DFT results

Cd3Ga3SbSi2O14 (space group P321), (10-10) surface by GGA-PBEsol => surface energy σ 0.88 J/m²
CaAg3HfTa3O12 (space group R3c), (10-14) surface by r²SCAN => surface energy σ 1.17 J/m²
Ge2V2O7 (space group C2/c), (11-1) surface by r2SCAN+U => surface energy σ 0.73 J/m²
(0 3 1)-oriented LiZn5Ti12O30 surface (space group Amm2, orthorhombic) by r²SCAN => surface energy σ 0.87 J/m²
(10-10)-oriented SrNi3In2 surface (space group P6/mmm, hexagonal), nonmagnetic calculation by r²SCAN => surface energy σ 1.15 J/m²
(1 1 0)-oriented layered perovskite Ca3Ti2O7 surface by r²SCAN => surface energy σ 1.08 J/m²
Cd9In14GeS32 (space group R3m), (01-12) surface by r²SCAN (remark: may be polar) => surface energy σ 0.53 J/m²
(2 2 1)-oriented Pd3Bi surface (space group Pmma, orthorhombic) by r²SCAN => surface energy σ 1.04 J/m²